DFT results

Within r2SCAN+rVV10 with HSE06 band edges, interstitial P in 2H-MoTe2 in P63/mmc (in the growth that favours it most, with chemical potentials relative to the elements of -0.53 eV for P) (remark: a lower state may be missing; not checked against measurements) is found to have an E_form at the VBM (q = +1) of 0.89 eV, an E_form at the VBM (q = -1) of 3.04 eV and a defect formation enthalpy with the Fermi energy at midgap of 1.48 eV.
the 4-formula-unit perovskite SrTiO3 cell containing 2 Ga in place of Ti and 1 vacant O site (lowest arrangement found, stress-free, space group Amm2, pseudocubic axes a ≤ b ≤ c) was studied in PBEsol (remark: not checked against measurements; the cell is polar, so this may be a frozen ferroelectric's response; omits the quantum motion that keeps real SrTiO3 non-polar; includes local shifts around the defects), where its point-charge polarization with formal ionic charges equals 6.2 μC cm⁻².
Within rev-vdW-DF2, OBO adsorbed on Rh(111) (remark: this method missed its lab check) is found to have a formation energy relative to H2O(g), BH3(g) and H2(g) of -2.39 eV.
The etch step (*Si)2(*SiH)SiH + H(g) → (*Si)(*SiH)SiH2 + *Si (H• breaking the Si-Si back bond; doped with As; As in place of a subsurface Si, two bonds from the site) on dimerized Si(100)-(2×1) with one terminal Si-H bond per dimer atom (simulation box with 1.18 nm² in-plane area) was studied in r2SCAN+rVV10 (remark: not checked against measurements; a state is metallic, and so sensitive to the k-mesh; for very heavy doping, and the dopant's effect is uncertain by about 0.1 eV), where its E(product) − E(separated reactants) equals -1.77 eV.
Within ωB97M-V//ωB97X-D3(BJ), dissociative electron capture by gaseous IrCl2(OH) to give IrCl(OH)⁻ and atomic chlorine (remark: not checked against measurements; a ground state's spin is unsure) is found to have a thermochemical threshold Eth(0 K) of 0.16 eV.
The reaction Ga* + 3 F* + 2 PEt3(g) → Ga vacancy + GaF3(PEt3)2(g) at a top Ga atom (originally bonded to 3 F and 2 O) on fluorinated β-Ga2O3(010) with 11.6 F/nm² (periodic surface cell, 1.37 nm² in area) was studied in r2SCAN+rVV10 (remark: not checked against measurements; the surface is metastable, as it has a lower form), where its ΔE_overall per atom removed equals 2.15 eV.
Within r2SCAN ΔSCF on r2SCAN+rVV10 geometries, a Hf atom (in C3H9HfO3; bonded to 3 O, and to 2 O of the surface) of the adsorbed product of the step O-H* + Hf(OMe)4 → O-Hf(OMe)3* + MeOH on α-cristobalite SiO2(101) with 4.9 single silanols per nm² (coverage 0.61 per nm²) (remark: its lab check passed, but had no case like this; its calibration, in a metal, may not carry over; the product may have lower forms; less sure for a transition metal in a compound) is found to have a Hf 4f7/2 core-level binding energy (CLBE, from the surface's pre-adsorption vacuum level, aligned to one measured peak) of 22.24 eV.
An O atom (bonded to 1 In and 3 Ga at 1.98 to 2.29 Å) in In-Ga-O in the amorphous phase (In:Ga at. ratio 1:5) (quenched sample no. 1, free of defects) was studied in r2SCAN with semicore states (remark: such values missed their lab check; a learned potential made the glass; the sign means little, as η is near 1), where its ¹⁷O quadrupole coupling C_Q (eQV_zz/h) equals -0.82 MHz.
the reaction CH3F* → CH3* + F* on Si-terminated IrSi(011) (axes b < a < c) was studied in harmonic transition-state theory on optB88-vdW//rev-vdW-DF2 (remark: the same calculation in rev-vdW-DF2 missed its lab check on barriers; a structure isn't fully relaxed), where its log10(k1/s⁻¹), forward step, T = 200 °C equals 8.9, its log10(k1/s⁻¹), forward step, T = 300 °C equals 9.6, its log10(k1/s⁻¹), forward step, T = 400 °C equals 10.0, its log10 of the backward rate constant in site⁻¹ s⁻¹ at 300 °C and unit coverages equals -13.0 and its log10 of the reactive sticking probability at 300 °C equals -2.3.
Within PW6B95-D3(BJ)//ωB97X-D3(BJ), the metathesis reaction MoO2Cl2 + AlI3 → MoO2ClI + AlClI2 in the gas phase (remark: not checked against measurements) is found to have a molar reaction enthalpy ΔrH at T = 298 K of -11.0 kJ/mol.
Within TASK, hexagonal PtPb (remark: not checked against measurements) is found to have a Fermi surface area (both spin channels included) of 30.0 Å⁻², a Fermi velocity averaged over the Fermi surface of 10.0 ×10⁵ m/s and a N(EF) of 0.488 states/(eV atom).
gaseous YBr(NH2) (name: amidobromoyttrium) was studied in ωB97M-V//ωB97X-D3(BJ) (remark: not checked against measurements), where its ionization energy (adiabatic) equals 5.96 eV.
perovskite CaZrO3 ((110) film at 0% biaxial strain, space group P-1, pseudocubic axes a ≤ b) was studied in PBEsol on r2SCAN+rVV10 geometries (remark: this method missed its lab check), where its a-axis high-frequency permittivity ε∞ equals 4.63, its ε^∞_bb equals 4.71 and its high-frequency dielectric constant along c equals 4.71.
Within rev-vdW-DF2, monolayer ZrSe2 on a polar monolayer of α-In2Se3-type In2S3 (1×1 on 1×1 cells, the polar layer strained to fit, the polar layer's dipole away from ZrSe2, which lies on its sixfold side) (remark: not checked against measurements; rough, as the gap is nearly or fully closed) is found to have a VB edge position relative to E_vac on the upper side of -5.760 eV and a conduction band edge with respect to the vacuum level above the slab of -5.677 eV.
Within HSE06 on r2SCAN geometries, an O atom (bonded to 3 In; 2.71 Å from the defect) at an O vacancy (charge 0; the missing O was bonded to 3 In and 1 Ga; nearest metals Ga at 1.8 Å, In at 2.0 Å, In at 2.3 Å, In at 2.6 Å and Ga at 3.6 Å) in amorphous InGaZnO4 (remark: such values missed their lab check; a learned potential made the glass; it may ionize in a larger cell) is found to have a ¹⁷O quadrupole coupling C_Q (eQV_zz/h) of 5.28 MHz.
Within optB88-vdW//r2SCAN+rVV10, the reaction Mo(MeCp)(CO)2(NO) → O* + C8H7MoNO2* (Mo(MeCp)(CO)2(NO) = dicarbonyl(methylcyclopentadienyl)(nitrosyl)molybdenum) at a full inhibitor layer of acetylacetone (enol) (bound by Hacac → C5H7O2* + ½ H2; 3.4 per nm²) on bare TiN(100) (1.78 nm² cell) (remark: not checked against measurements; a product has no bond to the surface, and might desorb; its electronic state is in doubt) is found to have a ΔE, separated reactants → adsorbed products of -1.19 eV.
A surface O atom (bonded to H and Zn, and to In of the adsorbate; donating an H bond to O; 0.5 Å above the adsorbate-free surface's top heavy atom) beside the adsorbed product of the step O-H* + InMe3 → O-InMe2* + CH4 on hydroxylated wurtzite ZnO(0001) (5.6 bridging OH/nm²) (0.92 nm⁻² coverage) was studied in r2SCAN on r2SCAN+rVV10 geometries (remark: the slab has an unscreened polarization field; the product may have lower forms), where its ground-state q_Bader(O) equals -1.35 e and its atoms-in-molecules (AIM) charge on O with the core vacancy present and its charge counted equals -0.85 e.
Within ωB97M-V//ωB97X-D3(BJ), the product complex of the vapor-phase ligand redistribution ScBr3 + AlCl3 → ScBr2Cl + AlBrCl2 (spin singlet) (remark: not checked against measurements) is found to have a H − H(separated reactants) at 298 K of -158.7 kJ/mol.
The reaction [CH3S]* + Hf(NMe2)4 → NMe2* + [CH3S]Hf(NMe2)3 (Hf(NMe2)4 = tetrakis(dimethylamido)hafnium) at a full inhibitor layer of methanethiol (bound by MeSH + OH* → CH3S* + H2O; 3.3 per nm²) on amorphous HfO2 film surface with an areal OH density of 6.7/nm² (1.19 nm² surface unit cell, gas-phase pressure of 10 Pa) was studied in transition-state theory on optB88-vdW//r2SCAN+rVV10 (remark: not checked against measurements; from a constrained structure, not a true saddle; one patch of a glass that a learned potential made; the products lie above the transition state; with estimated vibrations), where its base-10 logarithm of the unimolecular rate constant from the adsorbed state in s⁻¹ at 250 °C equals 5.8.
The hydrogen interstitial (H_{i}) in cubic yttrium(III) oxide (charge 0, spin 1/2, about C3 symmetry, nucleus: Y with 6 O at 2.27 to 2.29 Å, 4.38 Å from the atom with the most spin, mean of 3 alike) was studied in r2SCAN on HSE06 geometries (remark: this charge is never the stable one), where its ∫(ρ↑ − ρ↓) dV over the atom's Voronoi cell equals 0.002 electrons.
Within r2SCAN-D4/SMD//B3LYP-D4, the Si–O bond-breaking reaction between the F⁻ ion and SiH3-OH under aqueous conditions (3 added explicit waters, c(etchant) = 1 mol/L, along the associative path) (remark: this method missed its lab check; rough, as its top isn't a saddle) is found to have an overall free-energy barrier ΔG‡ (25 °C, largest climb from the reactants or any earlier minimum) of 77.3 kJ/mol and a decadic logarithm of the Eyring–Polanyi rate per bond in s⁻¹ at 25 °C with etchant at 1 mol dm⁻³ of -0.8.
A Ga atom (bonded to 4 O; 2.62 Å from the defect) at interstitial H (charge +1; as a hydroxyl; nearest metals In at 2.5 Å, In at 2.6 Å, Ga at 2.6 Å, In at 2.6 Å and In at 2.7 Å) in In-Ga-O in the amorphous phase (In:Ga at. ratio 2:1) was studied in HSE06 on r2SCAN geometries (remark: such values missed their lab check; a learned potential made the glass), where its gallium-71 quadrupolar coupling C_Q equals 38.5 MHz.
Within RPBE//rev-vdW-DF2, the reaction Ru(cymene)(chd)* + O* → Ru(chd)* + cyclo[C(CH(CH3)2)CHCHC(CH3)(O)CHCH]* on Ru(10-15) (chd: 1,3-cyclohexadiene, cymene: p-cymene) (remark: this method puts whole depositions too far uphill) is found to have a reaction energy for separately adsorbed reactants and products of 0.71 eV.
Within ωB97M-V/SMD//B3LYP-D4, aqueous-phase silicon–nitrogen bond hydrolysis assisted by NH3 in silicon nitride modeled as the SiF3-NHSiH3 cluster (3 added explicit waters, c(etchant) = 1 mol/L, along the associative path) (remark: this method missed its lab check; in ωB97M-V/SMD it lies below a neighboring minimum, so is no barrier from that side) is found to have a ΔG‡ of TS2 (2 H transfers) measured from the separated reactants at 25 °C of 4.9 kJ/mol, a ΔG_TS4 relative to the sum of the isolated reactants (H transfer, T = 25 °C) of -14.7 kJ/mol and a G(TS5, Si–N cleavage) − G(separated reactants) at 25 °C of -10.6 kJ/mol.
the gas-phase dissociative ionization e⁻ + MoO2Cl(NEt2) → MoO2(NEt2) + Cl⁺ + 2 e⁻ was studied in ωB97M-V//ωB97X-D3(BJ) (remark: not checked against measurements), where its thermochemical threshold Eth(0 K) equals 17.25 eV.
A vacancy–nitrogen defect pair (V_{C}–N_{C}) in 4H-carborundum (minimum-energy geometry along the jump path) was studied in HSE06 (remark: a rival form or path lies close; the pair may not be bound; the supercell may bias an open shell's anisotropy; not checked against measurements), where its lowest eigenvalue of the elastic dipole tensor in charge state +2, with the Fermi level at the VBM (positive for lattice expansion) equals -12.7 eV, its intermediate principal component of the defect elastic dipole in charge state +2, Fermi energy at the valence-band maximum, positive for a defect that expands the host equals -7.7 eV and its highest principal component of the elastic dipole tensor, P_max (charge state +2, Fermi level at the valence band maximum, positive for expansion of the host) equals 3.2 eV.
A vacancy–magnesium defect pair (V_{O}–Mg_{Zr}) in monoclinic zirconium oxide in P21/c (charge 0, on the O site with 3 Zr at 2.05 to 2.16 Å, atom: O with 3 Zr at 2.10 to 2.23 Å and 1 Mg at 2.23 Å, 2.2 Å from the defect) was studied in HSE06 ΔSCF on r2SCAN geometries (remark: such values missed their lab check), where its O 1s core-level shift relative to the same site in the perfect crystal equals -0.55 eV and its O 1s core-level binding energy shift relative to the average over O sites in the perfect crystal equals -0.30 eV.
gaseous Ni(CO)3(thf) (thf: tetrahydrofuran) was studied in PBE0-D3(BJ), where its coordination bond length Ni-C, central atom to ligand equals 1.779 Å, its coordination bond length Ni-O, central atom to ligand equals 2.164 Å, its IAO net atomic charge on the central nickel atom equals 0.61 e and its Bader charge of the central Ni atom equals 0.53 e.
the dissociation of gaseous FCN⁺ into CN and F⁺ (parent molecule: cyanogen fluoride) was studied in ωB97M-V//ωB97X-D3(BJ) (remark: not checked against measurements; unsure, as CCSD(T) disagrees), where its energy of dissociation at 0 K equals 9.88 eV.
Mn on Ga's site next to a vacancy of Ga in wurtzite GaN in P63mc (net spin 2 μB at charge -1 and 3 μB at charge -2) was studied in DD-r2SCAN (remark: the spin is unsure; may be a broken-symmetry spin state; such barriers missed their lab check, and real ones can be far lower), where its nonradiative electron capture barrier in the Marcus approximation, charge state -1 before capture equals 0.35 eV and its ΔEb for h⁺ capture (Marcus), initial charge state -2 equals 0.87 eV.
the ionizing collision of an electron with a free ScF3 molecule producing ScF2 + F⁺ + 2e was studied in r2SCAN-D4//ωB97X-D3(BJ) (remark: not checked against measurements), where its thermochemical threshold Eth(0 K) equals 24.30 eV.
The reaction C7H5O2* + H* → PhCOOH at a full inhibitor layer of benzoic acid (bound by PhCOOH + NH2* → C7H5O2* + NH3; 4.3 per nm²) on NH2/NH-terminated amorphous Si3N4 (4.3 NH2/nm², 4.3 NH/nm²) (1.16 nm² of surface per supercell) was studied in transition-state theory on r2SCAN+rVV10 (remark: this method missed its lab check on layers' densities and losses; its edge-sharing tetrahedra may be unusually reactive; one patch of a glass that a learned potential made; other bonds change too; the loss may only thin the layer; the saddle may be that of another motion; the slab has a lower form), where its log10 of the net rate per site in s⁻¹ at 150 °C, ignoring competing reactions equals -22.4, its log10 of the net rate per site in s⁻¹ at 250 °C, ignoring competing reactions equals -14.4, its log10 of the net rate per site in s⁻¹ at 350 °C, ignoring competing reactions equals -9.1 and its log10 of the net rate per site in s⁻¹ at 450 °C, ignoring competing reactions equals -5.2.